First-principles data

Within RPBE, LiAg3In [P21/m] (remark: relaxed again to a volume 8% larger than its try's) is found to have an E_ads(OH) − E_ads(OOH) (RPBE) of -3.451 eV.